With r2SCAN+U, we obtain for MnP2O8 (space group C2/c) an average on-site plus induced spin moment μ_s per Mn of 3 μB. With r2SCAN+U+rVV10, we obtain for potassium calcium chromium chloride (KCaCrCl6) (space group P-31c, trigonal) an average on-site plus induced spin moment μ_s per Cr of 3 μB. Calculations on barium chromium zirconium oxide (Ba3Cr2ZrO9) (space group C2, monoclinic) with r2SCAN+U yield an average on-site plus induced spin moment μ_s per Cr of 2 μB. With DFT-r2SCAN, we obtain for silver copper iron oxide (AgCuFeO4) (space group C2/m, monoclinic) an average on-site plus induced spin moment μ_s per Fe of 3.71 μB. With r2SCAN+U+rVV10, we obtain for MnZrF6 (space group C2/m) an average on-site plus induced spin moment μ_s per Mn of 5 μB. Calculations on Sn2VBr6 (space group P21/c) with r2SCAN+U+rVV10 yield an average on-site plus induced spin moment μ_s per V of 3 μB. With r2SCAN+U, we obtain for Na2CrH2F8 (space group C2/m) an average on-site plus induced spin moment μ_s per Cr of 2 μB. With DFT-r2SCAN, we obtain for Co5MnS8 (space group F-43m) an average on-site plus induced spin moment μ_s per Mn of 4.72 μB. Calculations on potassium gadolinium copper sulfide (KGd2CuS4) (space group Cmcm, orthorhombic) with DFT-r2SCAN yield an average on-site plus induced spin moment μ_s per Gd of 7 μB. Calculations on VCrGeC (space group P-3m1) with DFT-r2SCAN (remark: With all its spins parallel, the crystal lies 72 meV per spin above this order in r2SCAN, which is far more than in the model. So its spins don't follow the model, and none of these values can be relied on) yield an average on-site plus induced spin moment μ_s per Cr of 2.32 μB. Calculations on strontium bismuth ruthenium oxide (Sr2BiRuO6) (space group P21/c, monoclinic) with DFT-r2SCAN yield an average on-site plus induced spin moment μ_s per Ru of 3 μB. Calculations on YCrC2 (space group P63/mmc) with DFT-r2SCAN yield an average on-site plus induced spin moment μ_s per Cr of 1.52 μB.